ScPdP (Pnma), (001) surface, 3.7 Å film / HSE06 (remark: doubtful: it includes the strain energy of another functional's geometry) / surface formation energy: 1.6 J/m2
Al₅Ga (P3̄m1, #164), neutral missing gallium atom, 24 atoms per supercell / SCAN / N(E) within ~0.4 eV of EF: 0.382 states/eV per atom